Computed values

Q: What does r²SCAN+rVV10 give for a Zr atom (in C9H17N2Zr; bonded to 2 N and 5 C, and to O of the surface) of the adsorbed product of the step O-H* + ZrCp(NMe2)3 → O-Zr(C5H5)(NMe2)2* + HNMe2 on OH-terminated bixbyite In$_2$O$_3$(111) with a bridging OH density of 3.4 nm⁻² (coverage = 0.56/nm2) (remark: the product may have lower forms)?
A: The length of the shortest zirconium–nitrogen bond is 2.16 Å, the max. Zr-N bond distance is 2.19 Å, the length of the shortest zirconium–carbon bond is 2.53 Å, the max. Zr-C bond distance is 2.62 Å, the Zr–O(surf) bond length is 1.85 Å and the z coordinate relative to the highest non-hydrogen atom of the slab without adsorbate is 1.6 Å.